Computed values

α-SnS (space group Pnma, #62) (+3% (100) biaxial strain) was studied in evGW0@r2SCAN (remark: doubtful: the result may owe much to the strain of another method's geometry), where its theoretical min. direct gap equals 1.895 eV. Measurements on unstrained SnS (orthorhombic, Pnma) find a smallest direct gap of 1.3 eV.
Within DD-r2SCANH+SOC, triclinic Hf2NbV5S12 (space group P1, #1) (+1.2% (001) biaxial strain) is found to have a theoretical min. direct gap of 1.191 eV.
Within LDA (VWN), orthorhombic Sc3AlN4 (space group Cmmm, #65) (-1.5% (001) biaxial strain) (remark: doubtful: the gap is so narrow that the bands may be crossed or inverted) is found to have a theoretical min. direct gap of 0.046 eV.
CdHg2Zn2S5 (space group Imm2) was studied in HSE06 hybrid DFT, where its theoretical min. direct gap equals 1.474 eV.
monoclinic Bi2InO4F (space group C2/m, #12) was studied in HSE06 hybrid DFT, where its theoretical min. direct gap equals 3.471 eV.
Within LDA+U, trigonal SrV2PdO8 (space group P-3, #147) is found to have a theoretical min. direct gap of 2.079 eV.
Within RS-DDH, sphalerite-type CdTe (under uniaxial strain of +1% in the [001] direction) is found to have a theoretical min. direct gap of 1.277 eV. Measurements on unstrained CdTe (cubic, F-43m) find a band gap of 1.44 eV (direct).
Within HSE06 hybrid DFT, monoclinic Li5TaO5 (space group C2/m, #12) is found to have a theoretical min. direct gap of 5.584 eV.
trigonal Al4NP3 (space group P3m1, #156) was studied in B1WC, where its theoretical min. direct gap equals 1.353 eV.
Sn2HfSiO8 (space group C2/m) was studied in HSE06 hybrid DFT, where its theoretical min. direct gap equals 4.282 eV.
monoclinic InGa3Se4Te2 (space group Cm, #8) was studied in HSE06 hybrid DFT, where its theoretical min. direct gap equals 1.541 eV.
tetragonal BaSr3Hf4O12 (space group P4/mmm, #123) was studied in GW (G0W0@r2SCAN), where its theoretical min. direct gap equals 5.861 eV.